DFT results

PET-OMat-S (machine-learned potential) predicts that the (10-10) facet of wurtzite gallium(III) phosphide (P6_3mc) (10.1 Å film) has an E_surf of 0.6 J/m2. When GaP (zinc-blende, F-43m) is measured, the surface energy is 1.9 J/m² ((110) face).

PET-OMat-S (machine-learned potential) predicts that the (001) facet of B32 sodium thallide (17.3 Å film) has an E_surf of 0.3 J/m2.

DFT (PBEsol) predicts that the (100) facet of NbW (Cmmm) (11.2 Å film) has an E_surf of 3.7 J/m2.

EAM (force field) gives the (001) facet of body-centered cubic niobium metal (6.6 Å film) an E_surf of 2.3 J/m2. When Nb (Im-3m) is measured, the mean surface energy is 2.1 J/m² (high temperature, printed temperature unit doubtful).

PET-OMat-S (machine-learned potential) gives the (10-10) facet of titanium (P6/mmm) (9.0 Å film) an E_surf of 2.0 J/m2. In experiments on Ti (P63/mmc), the mean surface energy is 1.7 J/m².

DFT (PBEsol) predicts that the (010) surface of Bi4PO4Cl (C2/m) (5.7 Å film) has an E_surf of 0.7 J/m2.

DFT (LDA) predicts that the (001) facet of NiBi2 (C2/m) (5.5 Å film) (remark: doubtful: it includes the strain energy of another functional's geometry) has an E_surf of 0.5 J/m2.

DFT (PBE) predicts that the (10-10) facet of C14 HfOs2 (13.5 Å film) has an E_surf of 2.8 J/m2.

PET-OMat-S (machine-learned potential) predicts that the (10-10) facet of Zr2AlN MAX phase (14.0 Å film) has an E_surf of 2.0 J/m2.

DFT (LDA) gives the (100) surface of WMo (Cmmm) (4.7 Å film) (remark: doubtful: it includes the strain energy of another functional's geometry) an E_surf of 4.4 J/m2.

DFT (PBEsol) gives the (10-10) facet of ordered Hg0.5Zn0.5S (P6_3mc) (10.2 Å film) an E_surf of 0.3 J/m2.

LDA (VWN) predicts that the (111) surface of La3Ga (Pm-3m) (5.7 Å film) (remark: doubtful: it includes the strain energy of another functional's geometry) has an E_surf of 0.9 J/m2.